First-principles data

crystal	space group	system	functional	remark	result	experiment
BaSnZr2O6	Pmm2	-	PBE0@PBE	-	computed band gap Eg 4.9 eV	-
LiIO3	P3, no. 143	Sn atom occupying an I lattice site (SnI), 1/6 substitution	DFT (LDA)	doubtful: it includes the strain energy of another functional's geometry	substitution energy -1.9 eV	-
NbP	Imm2	under -3% of biaxial strain in the (100) plane	DFT (PBE)	-	lattice constant a 3.242 Å; unit-cell parameter b 3.442 Å; lattice parameter c 11.09 Å	-
aluminum gallium nitride AlGaN2	Cm, no. 8	neutral Ga-site vacancy (VGa), -1% biaxial strain in the (11-20) plane, 32-atom supercell	HSE06@PBE	-	computed widest band gap in the vicinity of the Fermi level 2.456 eV; computed energy of the lowest unoccupied state relative to the highest occupied state 0.877 eV; total spin moment ms of the cell 3 μB; maximum spin magnetic moment on a single atom 0.228 μB	-
rocksalt PbSe	-	-	DFT (PBEsol)	-	lattice constant a 6.109 Å	a = 6.15 Å (300 K)
Na3Cl2I	P-3m1, no. 164	Se atom occupying an I lattice site (SeI), ε_biaxial = +2.4%, strain plane (0001) in the ordered-cell basis, doping level 1/4	PW91	doubtful	total spin moment ms of the cell 1 μB	-
cadmium zinc sulfide CdZnS2	P3m1, no. 156	(11-20) face, 3.9 Å thick film	PBEsol+D3(BJ)	-	electron affinity χ 3.5 eV	-
ZnSnSi2O7	C2, no. 5	Ge atom occupying a Si lattice site (GeSi), 1/6 substitution	PBE+D3	-	computed widest band gap in the vicinity of the Fermi level 2.931 eV; computed energy of the lowest unoccupied state relative to the highest occupied state 2.931 eV	-
(10-10)-oriented Ge3Sn surface	P-3m1, no. 164	hydrogen-terminated film, 7.2 Å thick	DFT (PBEsol)	-	z_max − z_min of the non-H nuclei in the slab 6.034 Å; smallest separation between two non-hydrogen atoms 2.446 Å	-
Ge2Sn	P3m1, no. 156	neutral Ge antisite on the Sn site (GeSn) (site 3 of 4), 36-atom simulation cell	DFT (PBE)	-	density of states within about 0.4 eV of the Fermi energy 0.133 states/eV per atom	-
(111)-oriented L12 Fe3Pd surface	Pm-3m, no. 221	4.3 Å thick film	DFT (PBE)	-	specific surface energy 1.8 J/m²	-
TaWMo intermetallic	Amm2, no. 38	(010) face, 9.0 Å thick film	vdW-DF-cx	-	WF 4.8 eV	-